First-principles data

| crystal | system | functional | remark | Rh 3d5/2 binding energy (referenced to the Fermi level, calibrated to one measured line) [eV] | Rh 3d5/2 relative binding energy (substrate line set to zero) [eV] |
|---|---|---|---|---|---|
| bare (111)-oriented rhodium surface | surface Rh atom (bonded to 9 Rh, and to Cl and W of the adsorbate; 0.1 Å above the adsorbate-free surface's top heavy atom) beside reacted WOCl4 (split into Cl2OW (on Rh) and 2 × Cl (on Rh)), adsorbate coverage of 1.01 per nm² | PBEsol ΔSCF on r2SCAN+rVV10 geometries | its lab check passed, but had no case like this; other products may be lower | 307.09 | -0.12 |